Calculated properties

Compound  Symmetry  Method  D(E) averaged from about 0.2 eV below to about 0.2 eV above EF [states/eV per atom]
HgTe  P63/mmc, hexagonal  WC  0.541